Simulation summary

We ran RPBE//rev-vdW-DF2 on CH2 on acac-precovered Ir(111) (3.1 acac/nm²) (1.61 nm² cell, acac: acetylacetonate) (remark: the same calculation in rev-vdW-DF2 missed its lab check on clean surfaces; the layer rearranges into a lower form than its reference; the layer has a lower arrangement that the search missed; the search may have missed a lower arrangement of the layer) and found that its formation energy relative to CH4(g) and H2(g) is 1.74 eV.

When Si-terminated tetragonal WSi2(112) with 4.8 CH per nm² preadsorbed plus adsorbed atomic H (1.24 nm² cell) is calculated with RPBE//rev-vdW-DF2 (remark: the same calculation in rev-vdW-DF2 missed its lab check on clean surfaces; the surface itself rearranges), the reaction energy of formation from gaseous H2 is -0.62 eV and the ΔE_ads relative to the clean surface (positive = weaker adsorption) is -0.09 eV.

When Rh(MeCp) adsorbed on Rh(100) is calculated with optB88-vdW//rev-vdW-DF2 (remark: the same calculation in rev-vdW-DF2 missed its lab check; a ligand is bound by another atom than usual; an adsorbate's ring lies on the surface, and has nearly left its metal), the formation energy, ΔE_form, using solid Rh, CH4 gas and H2 gas as references is 4.63 eV.

When atomic O on Al–Co-terminated CoAl(110) in the presence of 3.3 adsorbed Al(CH3) per nm² (0.91 nm² cell) is calculated with r2SCAN+rVV10//rev-vdW-DF2 (remark: the same calculation in rev-vdW-DF2 missed its lab check on clean surfaces; the energy of spin polarization is rev-vdW-DF2's; the program warned about an electronic state; the slab's lower magnetic state isn't used), the formation energy relative to H2O(g) and H2(g) is -0.91 eV and the ΔE_ads relative to the clean surface (positive = weaker adsorption) is -0.07 eV.

When CH3CCHC adsorbed on Al/Cu-terminated θ-CuAl2(101) is calculated with rev-vdW-DF2 (remark: this method missed its lab check), the formation energy relative to CH4(g) and H2(g) is 4.58 eV.

When V_Ga near the Al2SiO5/GaN(0001) interface (0.8 Å into the GaN from interface 1, the Ga face, (0001), of GaN against Al2SiO5, at a site bonded to 3 N + 1 O, Fermi level at the VBM of GaN, against α-Ga) is calculated with r²SCAN (remark: one site in one model; the defect moves or rebonds away from this site; includes a wider rearrangement of the stack; not converged with the cell's size; not checked against measurements), the defect formation energy E_f for q = +4 is 5.67 eV, the defect formation energy E_f for q = +3 is 5.19 eV and the defect formation energy E_f for q = +2 is 6.08 eV.

We ran r2SCAN+rVV10//rev-vdW-DF2 on SiH3* on Si-terminated NbSi2(10-12) precovered by CH3O* at 7.8 nm⁻² (1.53 nm² cell) (remark: the same calculation in rev-vdW-DF2 missed its lab check on clean surfaces; the surface itself rearranges; the layer rearranges into a higher form than its reference, and a lower one may exist) and found that its formation energy relative to SiH4(g) and H2(g) is 0.01 eV and its ΔE_ads relative to the clean surface (positive = weaker adsorption) is 0.98 eV.

When Ge on Si's site near the interface of SiO2 on Si0.75Ge0.25(110) strained to Si (2.0 Å into the amorphous SiO2 from interface 1, at a site bonded to 4 O, Fermi level at the VBM of Si0.75Ge0.25, against Ge and Si) is calculated with HSE06 (remark: one site in one model; not checked against measurements), the defect formation energy E_f for q = 0 is 3.52 eV.

When interstitial H near the Si(111)/SiO2 interface (2.0 Å into the amorphous SiO2 from interface 1, bonded to 1 O at charge +1, bonded to 1 Si at charge -1, Fermi level at the VBM of Si, against H2 molecules) is calculated with HSE06 (remark: one site in one model; not checked against measurements), the defect formation energy E_f for q = +1 is 0.58 eV.

When interstitial O in amorphous In-Ga-Zn oxide (In:Ga:Zn = 3:1:2) (at a site where it rests at charge 0 as a peroxide ion, with O bonded to Zn at 1.93 Å, In at 2.44 Å, and O bonded to In at 2.27 Å, In at 2.31 Å, In at 2.32 Å, Fermi level at the conduction band minimum, against ½O2) is calculated with r²SCAN (remark: a learned potential made the glass; not checked against measurements, and a related check on crystals missed; one site in one model; includes a lasting rearrangement of the glass), the E^f (q = -2) is -0.88 eV.

When CH3NH* on Al-terminated D0₂₃ (tI16) ZrAl3(110) is calculated with RPBE//rev-vdW-DF2 (remark: the same calculation in rev-vdW-DF2 missed its lab check), the formation energy referenced to gas-phase CH4, NH3 and H2 is 0.05 eV.

When interstitial O near the orthorhombic Hf0.5Zr0.5O2(100)/amorphous SiO2 interface (4.4 Å into the amorphous SiO2 from interface 1, bonded to 2 Si at charge 0, bonded to 2 Si at charge -2, Fermi level at the VBM of orthorhombic Hf0.5Zr0.5O2, against O2 molecules) is calculated with HISS (remark: one site in one model; the defect moves or rebonds away from this site; not checked against measurements), the defect formation energy E_f for q = 0 is 1.05 eV and the defect formation energy E_f for q = -1 is 4.63 eV.

We ran RPBE//rev-vdW-DF2 on monatomic hydrogen adsorbed on the (10-15) facet of Ru after adsorption of ethyl-Cp groups to an areal density of 1.8 nm⁻² (1.69 nm² cell) (remark: the same calculation in rev-vdW-DF2 missed its lab check on clean surfaces) and found that its reaction energy of formation from gaseous H2 is -0.50 eV.

We ran HSE06 on an O vacancy near the interface of SiO2 on Si0.5Ge0.5(001) strained to Si (0.4 Å into the amorphous SiO2 from interface 1, at a site bonded to 2 Si, Fermi level at the VBM of Si0.5Ge0.5, against O2 molecules) (remark: one site in one model; not checked against measurements) and found that its defect formation energy E_f for q = +2 is 7.94 eV, its defect formation energy E_f for q = +1 is 7.83 eV and its defect formation energy E_f for q = 0 is 4.82 eV.

We ran HISS on oxygen vacancy (V_O) in the vicinity of the SiO2/GaN(1-100) interface (4.5 Å into the amorphous SiO2 from interface 1, at a site bonded to 2 Si, Fermi level at the VBM of GaN, against O2 molecules) (remark: one site in one model; not converged with the cell's size; not checked against measurements) and found that its defect formation energy E_f for q = +2 is 3.26 eV.

When O_i point defect near the interface of a-Al2O3 on a-InGaZn4O7 (4.3 Å into the amorphous InGaZn4O7 from interface 1, bonded to 1 Ga + 1 In + 2 Zn at charge 0, bonded to 2 Al + 1 In + 1 Zn at charge -2, Fermi level at the VBM of amorphous InGaZn4O7, against O2 molecules) is calculated with HISS (remark: one site in one model; its depth differs with its charge; not checked against measurements), the defect formation energy E_f for q = -1 is 3.88 eV.